Calculated properties

formula; space group; functional; result
Li2RbTlTe2; P4mm, no. 99; DFT (LDA); lowest optical phonon frequency at Γ (imaginary shown as negative) 33.12 1/cm
MoMgPb2O6; C2/m, no. 12; MS-PBEl; "strong optical absorption onset E_onset at 10 μm⁻¹ 2.392 eV; reflectance at 589 nm 29.96 %; real refractive index (589 nm) 3.418; imaginary part of the refractive index at 589 nm 0.043; real refractive index (193 nm) 2.201; imaginary part of the refractive index at 193 nm 1.462"